{"formula": "CoAl2SO8", "sg": "Cmmm", "case": "+0.8% (001) biaxial strain", "xc": "HSE06", "distance from Al to its farthest first-shell neighbor [Å]": 2.032, "relative change in the (001) interplanar spacing [%]": -0.326}
{"formula": "TiCo2CuAl2", "sg": "Amm2", "xc": "LDA", "average DOS within approximately ±0.2 eV of the Fermi level [states/eV per atom]": 0.504}
{"formula": "Fe14CoPt", "sg": "I4/mmm", "xc": "SCAN+rVV10", "remark": "doubtful: it includes the strain energy of another functional's geometry", "ΔEf [eV/atom]": -0.13}
{"formula": "Cd6TeS5", "sg": "P31m", "xc": "r2SCAN", "bulk modulus K [GPa]": 57}
{"formula": "In2Ga3Al3N8", "sg": "P3m1", "xc": "GW (G₀W₀@HSE06)", "computed bandgap energy [eV]": 2.52}
{"formula": "Mg2SnCdS4", "sg": "C2/m", "xc": "PBEsol", "remark": "without LO-TO splitting", "highest optical phonon frequency at Γ [cm^-1]": 278}
{"formula": "YZnGa", "sg": "P6_3/mmc", "xc": "r2SCAN", "mean atomic volume [Å³/atom]": 20.1}
{"formula": "BaCuBi", "sg": "P6_3/mmc", "xc": "PBEsol", "computed bandgap energy [eV]": 0.00}
{"formula": "IrRuZnGa", "sg": "F-43m", "case": "-2% (110) biaxial strain", "xc": "CHGNet 0.3.0 (machine-learned potential)", "total energy per atom referenced to zero strain [meV atom⁻¹]": 7.312, "average of the two in-plane principal stresses (tension taken as positive) [GPa]": -4.766}
{"formula": "LaCoC2", "sg": "P4/nmm", "xc": "r2SCAN", "mean atomic volume [Å³/atom]": 12.9}
{"formula": "wurtzite ZnS", "sg": "P6_3mc", "case": "+3.6% shear, axes [1-100] and [11-20]", "xc": "HSE06", "average nearest-neighbor distance [Å]": 2.342, "shortest bond length from Zn to its first coordination sphere [Å]": 2.342, "distance from Zn to its farthest first-shell neighbor [Å]": 2.357}
{"formula": "MnCu4In3", "sg": "P3m1", "xc": "r2SCAN", "ΔEf [eV/atom]": 0.21}
{"formula": "CaFeOTe", "sg": "P2_1/m", "xc": "r2SCAN", "a [Å]": 4.090, "unit-cell parameter b [Å]": 6.147, "cell parameter along the c axis [Å]": 6.836, "crystallographic density Dx [g cm⁻³]": 4.851, "average nearest-neighbor distance [Å]": 2.299, "cell angle beta (conventional cell) [°]": 107.4}
{"formula": "Sn4Si9C", "sg": "Cm", "xc": "r2SCAN", "ΔEf [eV/atom]": 0.25}
{"formula": "Zn3CuO", "sg": "Pm-3m", "case": "using the Ni3CuO cell parameters", "xc": "PET-OMat-S (machine-learned potential)", "bulk modulus K [GPa]": 218}
{"formula": "Ti2Rh2ZnCu", "sg": "C2/m", "xc": "PBEsol", "reflectance R at λ = 589 nm [%]": 51.23, "extinction coefficient k at 589 nm": 2.912, "RI at 193 nm": 0.913, "extinction coefficient k at 193 nm": 2.019}
{"formula": "Pd2Pt2Cu", "sg": "Cmcm", "xc": "SevenNet-0 (machine-learned potential)", "ΔEf [eV/atom]": -0.05}
{"formula": "AlMo5", "sg": "Cmmm", "xc": "r2SCAN", "a [Å]": 4.428, "unit-cell parameter b [Å]": 9.399, "cell parameter along the c axis [Å]": 4.458, "crystallographic density Dx [g cm⁻³]": 9.070, "average nearest-neighbor distance [Å]": 2.678, "shortest bond length from Mo to its first coordination sphere [Å]": 2.632}
{"formula": "Ba3NaMg4", "sg": "P4/mmm", "case": "on the lattice of Ba3SrMg4", "xc": "r2SCAN", "average DOS within approximately ±0.2 eV of the Fermi level [states/eV per atom]": 0.883}
{"formula": "CsInI3", "sg": "R-3", "xc": "PBEsol", "ΔEf [eV/atom]": -1.13}
{"formula": "RbKPb2P2", "sg": "P3m1", "case": "on the lattice of RbKPb2As2", "xc": "rev-vdW-DF2", "computed bandgap energy [eV]": 0.54}
{"formula": "Fe3Ir", "sg": "P4/mmm", "case": "+3.6% biaxial strain in the (001) plane", "xc": "r2SCAN", "average DOS within approximately ±0.2 eV of the Fermi level [states/eV per atom]": 0.472, "Fermi-surface average of vF [10⁵ m/s]": 4.227, "spin polarization around the Fermi energy [%]": -36.61, "largest on-site spin moment [Bohr magnetons]": 3.188}
{"formula": "MnAl2HfO6", "sg": "R3", "xc": "PBEsol", "remark": "not the ground state", "G_Hill [GPa]": 90.76, "VRH Young's modulus [GPa]": 234.1, "elastic tensor component C11 [GPa]": 366.9, "elastic tensor component C12 [GPa]": 176.1, "elastic tensor component C13 [GPa]": 98.43, "elastic tensor component C33 [GPa]": 249.5}
{"formula": "CeFeGe2", "sg": "Cmcm", "case": "on the lattice of CeFeSi2", "xc": "HISS", "remark": "doubtful: the k-mesh, or the interpolation on it, may be too coarse", "average DOS within approximately ±0.2 eV of the Fermi level [states/eV per atom]": 0.550}